Calculated properties

| Formula | Symmetry | System | Functional | Remark | Result |
|---|---|---|---|---|---|
| GaN(0001) with 0.75 ML Cl (relative to top-layer Ga) | - | reaction Ga* + Cl* + CH3COOH(g) → Ga(CH3COO)* + HCl(g) at a top Ga atom (originally bonded to 3 N and 2 Cl), 1.05 nm² cell | r²SCAN+rVV10 | not checked against measurements; the polar slab has an unscreened field | reaction energy of the ligand's uptake -0.87 eV |
| cubic diindium trioxide | - | pair made of titanium at the indium position and nitrogen at the oxygen position, charge +1, spin 1/2, on the In site with 6 O at a mean 2.19 Å, about C1 symmetry, nucleus: O with 3 In at 2.12 to 2.25 Å and 1 Ti at 2.14 Å, 2.58 Å from the atom with the most spin | HSE06 | this charge is never the stable one | ¹⁷O principal hyperfine coupling constant (smallest in magnitude) -16.6 MHz; principal component of A(¹⁷O) with the second-largest magnitude -16.7 MHz; largest-magnitude principal value of the ¹⁷O hyperfine tensor -64.5 MHz; A_iso^core(¹⁷O) 13.6 MHz |
| In-Ga-O in the amorphous phase (In:Ga at. ratio 1:1) | - | O atom (bonded to 3 In; to 3 In and 1 Ga without the defect; 3.65 Å from the defect) at an O vacancy holding one H (charge -1; as H on metal; the missing O was bonded to 3 In and 1 Ga; nearest metals Ga at 1.7 Å, In at 2.0 Å, In at 2.4 Å, In at 2.7 Å and In at 2.9 Å) | r²SCAN | such values missed their lab check; a learned potential made the glass; the structure isn't a minimum in HSE06; it may ionize in a larger cell; metals trap two of the electrons, and in HSE06 such forms are almost never as stable as charge +1 | ¹⁷O quadrupole coupling C_Q (eQV_zz/h) 3.05 MHz; quadrupole asymmetry parameter η 0.26 |
| interstitially incorporated Ge in amorphous Ta40W35Si25 | - | relaxed from the largest voids, mean over sites | RPBE on r²SCAN geometries | the same calculation in r2SCAN missed its lab check; a learned potential made the glass; the glass settled further at some sites; single hops understate the barrier to diffusion | min Em (single hop) 1.28 eV |
| bare, unpassivated (001) surface of the monoclinic polymorph of HfO2 | - | F atom (bonded to C, and to Hf of the surface) of intact adsorbed hexafluoroacetylacetone (enol), coverage 0.95 per nm² | r²SCAN on r²SCAN+rVV10 geometries | the surface is metastable, as it has a lower form; at best metastable, as a reacted form is lower; a bond of the surface opens | Bader charge on F in the ground state -0.67 e; Bader charge on F in the core-hole state, including the charge of the hole 0.03 e; number of electrons gained by the adsorbate on core-hole formation from Bader analysis, which overestimates the charge transfer 0.14 |
| H/Si0.5Ge0.5(100)-(2×1) at a coverage of one H on each dimer atom | - | etch step (*Ge)(*Si)(*SiH)Ge(OH) + H2O(g) + H2O(g) → (*Ge)(*Si)Ge(OH)2 + *SiH2 + H2O(g) (H2O breaking the Ge-Si dimer bond, with a second H2O as the proton's relay), at the Ge that starts bonded to O at 1.81, Si at 2.40, Si at 2.48 and Ge at 2.45 Å, whose 2.48 Å bond breaks, 1.22 nm² cell | HSE06-D3(BJ)//r²SCAN+rVV10 | its k-points omit Γ, so the gap may be too wide; one random arrangement of the alloy; the saddle covers only part of the step | calculated thin-slab band gap including surface states at the transition state 2.08 eV |
| aqueous-phase Si–N bond cleavage by H2O in the silicon nitride model cluster SiF3-N(SiH3)2 | - | 2 further explicit waters, in pure water, associative path | DLPNO-CCSD(T)/CBS//B3LYP-D4 plus ωB97M-V/SMD solvation | this method missed its lab check; the change with temperature is unreliable; ωB97M-V's Si-N barriers are far below those from measured etch rates | log10 of the pseudo-first-order Eyring rate constant per bond in s⁻¹ at 80 °C in pure water 3.0; log10 of the pseudo-first-order Eyring rate constant per bond in s⁻¹ at 160 °C in pure water 3.0 |
| rutile titanium(IV) oxide | - | ruthenium at the titanium position, net spin 1 μB at charge +3 and 2 μB at charge +2 | r²SCAN | depends on the cell's size; the host also self-traps holes; from an extrapolated curve; such barriers missed their lab check, and real ones can be far lower | classical activation energy for hole capture at charge +2, from the CC diagram 0.10 eV; hole capture barrier from Marcus theory (initial charge state +2) 0.10 eV |
| In-Ga-O in the amorphous phase (In:Ga at. ratio 1:5) | - | O atom (bonded to 1 In and 2 Ga at 1.85 to 2.22 Å), defect-free, quenched sample 8 | LAK on r²SCAN geometries | such values missed their lab check; a learned potential made the glass | ¹⁷O quadrupole coupling C_Q (eQV_zz/h) -5.24 MHz |
| amorphous In-Ga-Zn oxide (In:Ga:Zn = 1:1:4) | - | Zn atom (neighbours O at 1.97, 1.99, 2.27 and 2.29 Å; H at 1.64 Å; nearest metal Ga at 2.87 Å; 1.64 Å from the defect) at interstitial H (charge -1; as H on metal; nearest metals Zn at 1.6 Å, Zn at 1.7 Å, In at 2.9 Å, In at 2.9 Å and Zn at 3.0 Å) | HSE06 on r²SCAN geometries | such values missed their lab check; a learned potential made the glass; usually not the lowest form at this charge; the sign means little, as η is near 1 | ⁶⁷Zn quadrupole coupling C_Q (eQV_zz/h) 21.4 MHz; quadrupole asymmetry parameter η 1 |
| Mg impurity at the hcp Ru (11-21)[1-100] symmetric tilt GB | - | substituting for Ru, 2.39 solute atoms per nm² | r²SCAN | - | min. Mg-Ru interatomic distance, d_min 2.53 Å; q_Bader(Mg solute) 1.59 e; additional expansion perpendicular to the boundary plane vs. the clean boundary 0.01 Å |
| TiN/o-Hf0.5Zr0.5O2/TiN stack in short circuit ((001)-oriented Pca2_1 film, N-terminated (111) electrodes) | - | 8 cation planes thick, ordered alloy, rock-salt TiN strained to fit the film, abrupt single-domain model, polarization counted from cubic fluorite, with 1/2 O removed for each outermost cation at its top interface, polarized toward the top interface | TASK on r²SCAN+rVV10 geometries | not checked against measurements; an electrode reconstructed | E⊥ in the film (normal to the film plane, negative if opposing P) 1.0 MV/cm |
| bare Ta(110) | - | ordered monolayer of the thiol C7H8S (R-SH → RS* + ½ H2, R = benzyl), 4.35 molecules per nm², 2 per cell | rev-vdW-DF2 | not checked against measurements | work function of the bare surface 5.02 eV |
| tantalum heminitride (Ta2N) | P-31m | Na impurity, rich limits set by the pure elements or spontaneous vacancies, ignoring other compounds | r²SCAN | this method missed its lab check | equilibrium activation energy for diffusion by the Ta vacancy mechanism, relative to its most stable site (Ta-rich limit) 6.34 eV; equilibrium activation energy Q for diffusion via Ta vacancies in the N-rich limit, measured from its lowest-energy site 4.79 eV |
| diamond cubic elemental silicon | Fd-3m | pair made of a substitutional selenium dopant and a substitutional aluminum dopant, charge 0, spin 1/2, about C3v symmetry, nucleus: Si with 4 Si at 2.35 to 2.36 Å, 5.81 Å from the atom with the most spin, mean of 6 alike | PBEsol on HSE06 geometries | probably depends on the cell's size; the isotropic part lacks core polarization | ²⁹Si isotropic hyperfine coupling constant -19.4 MHz; A_dip(²⁹Si) (A∥ = A_iso + 2A_dip) -0.45 MHz |
| AlCl3 + NiCl2 → AlCl4 + NiCl reaction with all species adsorbed on Al-terminated Ni2Al3(10-11) | - | - | RPBE//rev-vdW-DF2 | - | reaction barrier referenced to the separately adsorbed reactants 1.33 eV |
| amorphous InGaZnO_x (In/Ga/Zn molar ratio 5/1/6) | - | O atom (bonded to 2 In and 2 Zn; 3.62 Å from the defect) at an O vacancy (charge +2; the missing O was bonded to 2 In and 2 Zn; nearest metals Zn at 2.1 Å, In at 2.2 Å, In at 2.6 Å, Zn at 2.8 Å and Zn at 3.1 Å) | r²SCAN | not checked against measurements; a learned potential made the glass; without the cell's charged background, about 0.2 eV higher per unit of positive charge; with the core hole its sign may differ | O 1s XPS binding energy shift (initial-state approximation) referenced to the mean of all O sites in the defect-free film 0.03 eV; O 1s BE shift (initial state only, same atom, defective minus pristine) 0.20 eV |
| rock salt ZnO with S on 4.17% of the anion sites | - | stress-free, Zn48O46S2 cell | r²SCAN | not checked against measurements | a lattice parameter 4.306 Å |
| Fd-3m germanium host with titanium impurities at 3.12% occupancy of the Ge site (1.4×10²¹ cm⁻³) | - | periodic array of neutral dopants, at the undoped r2SCAN lattice, no spin-orbit coupling, conduction band edge taken at L | TASK on r²SCAN geometries | not checked against measurements | center of the conduction-band Ti d level relative to the valence band edge 1.35 eV; lower edge of the Ti d level in the conduction band relative to the VBM 0.87 eV; upper limit of the conduction-band Ti d level above the valence band maximum (VBM) 1.93 eV; fractional occupancy f of the Ti d resonance in the conduction band 0.0 %; Ti character of the Ti d level in the conduction band 64 % |
| an O vacancy with added H and F near the interface of amorphous Al2O3 on amorphous SiO2 | - | 1.2 Å into the amorphous Al2O3 from interface 1 | r²SCAN | one site in one model; a nearby site is lower; a lower state of another sort isn't counted; includes a wider rearrangement of the stack; a lower structure may be missing; not checked against measurements | passivation energy relative to H2 and F2 molecular reservoirs (negative = exothermic), EF at midgap of amorphous Al2O3 -6.09 eV; ΔEr of passivation by HF incorporation (ΔEr < 0 exothermic), EF = midgap of a-Al2O3 -3.27 eV |
| gaseous Ru(NH2)(hfac)(CO)2 | - | name: amidodicarbonyl(hexafluoroacetylacetonato)ruthenium | r²SCAN-D4//ωB97X-D3(BJ) | not checked against measurements | ionization energy without geometry relaxation 8.39 eV; adiabatic IE 7.94 eV; electron affinity (vertical) 1.53 eV; adiabatic electron affinity EA_ad 2.04 eV; vertical detachment energy (VDE) of the anion 3.20 eV |
| zincblende gallium monoarsenide | - | pair made of tin at the gallium position and oxygen at the arsenic position, charge 0, C3v symmetry, local vibrational mode: the only one, 2-fold degenerate | RPBE at r²SCAN's lattice | - | harmonic frequency calculated in the 64-atom host supercell with one k-point 389 cm^-1 |
| beta-trisilicon tetranitride | - | pair made of a hydrogen interstitial defect and aluminum at the silicon position, net spin 0 μB at charge 0 and 1 μB at charge -1, in a metastable form at charge 0 | HSE06 | a lower electronic state was found; one charge is never the lowest (negative U); such values missed their lab check | energy released on relaxing charge state 0 from the equilibrium geometry of charge state -1 to its own 4.61 eV |
| reaction of H3PO4 with TaO(OH)2–OTaO(OH)2 (model compound for Ta2O5) that cleaves the Ta–O linkage in aqueous solution | - | 6 further explicit waters, etchant at 1 mol/L, a path on which the metal first binds the new group | LC-ωPBE-D3(BJ)/SMD//B3LYP-D4 | this method missed its lab check; the change with temperature is unreliable; the metal has fewer neighbors than in many solids, so may react far more easily than its film; the metal may hold too few waters; ωB97M-V's barriers on metals are below measured ones; forms with a further bridge, which can be much lower, were left out | decadic logarithm of the Eyring–Polanyi rate per bond in s⁻¹ at 80 °C with etchant at 1 mol dm⁻³ 2.1; decadic logarithm of the Eyring–Polanyi rate per bond in s⁻¹ at 160 °C with etchant at 1 mol dm⁻³ 4.0 |